Computed values

β-Si3N4(0001) with 6.0 NH2 and 6.0 NH per nm², reaction N-SiI3* + NH3 → N-SiI2(NH2)* + HI (co-reactant's ligand exchange; following N-H* + SiI4 → N-SiI3* + HI; the grafted Si is bonded to one NH of the surface), 1.50 nm² cell; transition-state theory on r²SCAN+rVV10 (remark: this method missed its lab check on barriers); base-10 logarithm of the forward reaction rate constant (s⁻¹) from the adsorbed complex at 300 °C 8.0; base-10 logarithm of the forward reaction rate constant (s⁻¹) from the adsorbed complex at 400 °C 8.7
α-cristobalite SiO2(101) with 4.9 single silanols per nm², reaction O-H* + GeCl4 + NMe3 → O-GeCl3* + NMe3·HCl (first ligand exchange), 1.63 nm² cell; transition-state theory on r²SCAN+rVV10 (remark: this method missed its lab check on barriers; the products lie above the transition state); base-10 logarithm of the forward reaction rate constant (s⁻¹) from the adsorbed complex at 100 °C 3.2; base-10 logarithm of the forward reaction rate constant (s⁻¹) from the adsorbed complex at 200 °C 5.0; base-10 logarithm of the forward reaction rate constant (s⁻¹) from the adsorbed complex at 300 °C 6.2; base-10 logarithm of the forward reaction rate constant (s⁻¹) from the adsorbed complex at 400 °C 7.0
hydroxylated α-Al2O3(0001), with 15.3 bridging OH per nm², reaction O-H* + Si(OEt)4 → O-Si(OEt)3* + EtOH (first ligand exchange), 1.37 nm² cell; transition-state theory on r²SCAN+rVV10 (remark: this method missed its lab check on barriers; a lower path may exist); log10 of the surface reaction rate constant in s⁻¹, starting from the adsorbed state, at 100 °C 1.1; log10 of the surface reaction rate constant in s⁻¹, starting from the adsorbed state, at 200 °C 3.6; log10 of the surface reaction rate constant in s⁻¹, starting from the adsorbed state, at 300 °C 5.2; log10 of the surface reaction rate constant in s⁻¹, starting from the adsorbed state, at 400 °C 6.3
2×1-reconstructed clean Ge(001), reaction Sb(CH3)3(g) → Sb(CH3)2* + CH3* (dissociative adsorption; the two halves go to facing atoms of two dimer rows) at whichever two nearby dimer atoms give the lowest path (bare Ge and bare Ge), 2.56 nm² surface cell; transition-state theory on rev-vdW-DF2//r²SCAN+rVV10 (remark: r2SCAN+rVV10 missed its lab check on barriers); log10 of the surface reaction rate constant in s⁻¹, starting from the adsorbed state, at 300 °C 3.6; log10 of the surface reaction rate constant in s⁻¹, starting from the adsorbed state, at 400 °C 4.9; log10 of the surface reaction rate constant in s⁻¹, starting from the adsorbed state, at 500 °C 5.8
NH-terminated TiN(111) with NH at every N site of the next layer, reaction N-TiI3* + NH3 → N-TiI2(NH2)* + HI (co-reactant's ligand exchange; following N-H* + TiI4 → N-TiI3* + HI; the grafted Ti is bonded to one N and two NH of the surface), 0.93 nm² surface cell; transition-state theory on rev-vdW-DF2//r²SCAN+rVV10 (remark: r2SCAN+rVV10 missed its lab check on barriers; a higher saddle may lie on the way; the products lie above the transition state; the reference surface isn't in its lowest form); log10 of the surface reaction rate constant in s⁻¹, starting from the adsorbed state, at 300 °C -1.7; log10 of the surface reaction rate constant in s⁻¹, starting from the adsorbed state, at 400 °C 0.4